{"formula": "ZnPtSeO6", "sg": "P312", "xc": "r2SCAN", "formation energy [eV/atom]": -0.83}
{"formula": "Hf3N4", "sg": "R-3", "xc": "PBE", "formation energy [eV/atom]": -1.17}
{"formula": "RbK₅Na₄Lu₁₄O₂₆", "sg": "Pm", "xc": "r2SCANh", "formation energy [eV/atom]": -3.15}
{"formula": "LuAuO₂", "sg": "R-3m", "xc": "r2SCAN+rVV10", "formation energy [eV/atom]": -2.44}
{"formula": "Cs2Fe2V2O9", "sg": "P-3m1", "xc": "r2SCAN+U", "formation energy [eV/atom]": -2.10}
{"formula": "Pa₂NiP₂", "sg": "P6₃/mmc", "xc": "r2SCAN", "formation energy [eV/atom]": -1.27}
{"formula": "Bi₂AlS₂Br₅", "sg": "P-1", "xc": "r2SCAN+D4", "formation energy [eV/atom]": -0.87}
{"formula": "Rb₂AgFeCl₆", "sg": "Fm-3m", "xc": "r2SCAN+U", "formation energy [eV/atom]": -1.50}